{"formula": "zinc(II) selenide", "case": "(V_Se + H_i) complex, C2v-symmetric defect, net charge +1", "xc": "RPBE at r2SCAN's lattice", "average distance between the defect H and its 2 neighbouring Zn atoms in a supercell of 64 lattice sites sampled at a single k-point [angstrom]": 1.776}